compound	system	method	remark	result
gaseous SnBrI2	name: bromodiiodotin	CCSD(T)//ωB97X-D3(BJ)	not checked against measurements; probably a little low, as the bonds to iodine come out too short	E(neutral) − E(anion) with both at the neutral equilibrium geometry 3.21 eV; vertical detachment energy (VDE) of the anion 4.16 eV
gaseous Br2	name: bromine	B2GP-PLYP-D3(BJ)//ωB97X-D3(BJ)	not checked against measurements	E(neutral) − E(anion) with both at the neutral equilibrium geometry 1.34 eV; EA_adiab 2.63 eV; vertical detachment energy (VDE) of the anion 3.89 eV
gaseous Co(CO)	name: carbonylcobalt	CCSD(T)//ωB97X-D3(BJ)	not checked against measurements	E(neutral) − E(anion) with both at the neutral equilibrium geometry 0.91 eV; EA_adiab 0.96 eV; vertical detachment energy (VDE) of the anion 0.97 eV
gaseous Sb(SiMe3)2	name: bis(trimethylsilyl)antimony	B2GP-PLYP-D3(BJ)//ωB97X-D3(BJ)	not checked against measurements	E(neutral) − E(anion) with both at the neutral equilibrium geometry 1.52 eV; EA_adiab 1.72 eV; vertical detachment energy (VDE) of the anion 1.90 eV
gaseous SnI	name: tin monoiodide	B2GP-PLYP-D3(BJ)//ωB97X-D3(BJ)	not checked against measurements; probably a little low, as the bonds to iodine come out too short	E(neutral) − E(anion) with both at the neutral equilibrium geometry 1.26 eV; vertical detachment energy (VDE) of the anion 1.46 eV
gaseous GaH2I	name: dihydridoiodogallium	r2SCAN-D4//ωB97X-D3(BJ)	not checked against measurements; probably a little low, as the bonds to iodine come out too short	E(neutral) − E(anion) with both at the neutral equilibrium geometry 0.54 eV; vertical detachment energy (VDE) of the anion 1.94 eV
gaseous CuF2	name: copper difluoride	ωB97M-V//ωB97X-D3(BJ)	not checked against measurements	E(neutral) − E(anion) with both at the neutral equilibrium geometry 3.25 eV; EA_adiab 3.34 eV; vertical detachment energy (VDE) of the anion 3.54 eV
gaseous Ir(iPr-amd)	name: (N,N'-diisopropylacetamidinato)iridium	B2GP-PLYP-D3(BJ)//ωB97X-D3(BJ)	not checked against measurements; spin-contaminated	E(neutral) − E(anion) with both at the neutral equilibrium geometry 0.23 eV